With MACE-MPA-0 (machine-learned potential), we obtain for a neutral vacant P site (Va(P)) (next to 4 In) in AlIn4P2Sb3 [P1] (30-atom cell, chemical potentials of the pure elements) a formation energy E_f of 1.46 eV.
With MACE-MPA-0 (machine-learned potential), we obtain for the (110) surface of intermetallic InNiBi [F-43m] (9.0 Å thick) an E_surf of 0.52 J/m2.
Calculations on a (100) thin film of intermetallic BaPtGa3 (about 11 Å thick, with aluminum in place of the outermost gallium) with PBEsol yield a workfunction of 3.64 eV.
Calculations on the neutral Ti self-interstitial (Ti(i)) in Ti6N (titanium nitride) [P-31m] (28-atom supercell, N-rich conditions) with PET-OMAD-S (machine-learned potential) yield a formation energy E_f of 3.22 eV.